First-principles data

Compound; Symmetry; Functional; n_∞; ε_inf; Optical constant n at 589 nm; Zero-frequency electronic birefringence Δn(0); Double refraction for 589 nm light; Abbe value
Ac3Al2RhO9; P-3m1; r²SCAN shifted to the HSE06 gap; 2.09; 4.35; 2.12; 0.006; 0.008; 41